[PBE] HgCd2S2Se (P3m1), neutral point defect Hg_{Cd} (next to 4 S), 24-atom cell: mean outward shift of the defect site's first shell of neighbours = 0.022 Å, largest shift of a host atom = 0.023 Å
[PBEsol] Sc2YN3 (P-3m1), neutral point defect V_{Y}, 24-atom cell: density of states within about 0.4 eV of the Fermi level = 0.353 states/eV per atom
[PBE+D3(BJ)] ordered W0.75Mo0.25SSe (P1), neutral point defect Se_{i}, 24-atom cell: theoretical widest gap near the Fermi level = 0.303 eV, theoretical gap between filled and empty levels = 0.303 eV
[PET-OMat-S (machine-learned potential)] ordered K0.5Na0.5I (R-3m), point defect Te_{I}, 1 in 14: substitution energy = 2.2 eV
[rSCAN] Be2CaGe2 (P4/nmm): density of states within about 0.2 eV of the Fermi level = 0.150 states/eV per atom
[PBEsol] Ni2AgTe4 (Fd-3m): theoretical band gap = 0.0 eV
[MACE-MPA-0+D3(BJ) (machine-learned potential)] Ca4PBiO (I4mm), neutral point defect P_{i}, 35-atom cell, from the pure elements: formation energy = 0.1 eV
[PBEsol] GaInNAs (R3m), (11-20) slab, 3.6 Å film: surface energy = 0.1 J/m²
[r²SCAN] PtGeO3 (Cc), (0 1 0) slab, 5.9 Å film: ionization energy = 6.2 eV
[PBE] SnTiSr2O6 (Fm-3m): density = 5.566 g/cm³, mean distance to the nearest neighbour = 2.151 Å, lattice constant a = 8.054 Å, mean distance from Ti to its 6 nearest neighbours = 1.965 Å, mean distance from Sn to its 6 nearest neighbours = 2.062 Å
[PBE] ordered Sr0.75Ca0.25Si2 (R32), neutral point defect V_{Si} (site 2 of 2), 24-atom cell, from the pure elements: formation energy = 1.0 eV
[PBE] In, (100) film, about 8 Å thick, with Sn for the outermost In (remark: doubtful): density of states within about 0.2 eV of the Fermi level = 0.468 states/eV per atom